Computed values

- CsHSb2MoO9 (space group P21/c): PET-OMat-S (machine-learned potential) volume 17.0 Å³ per atom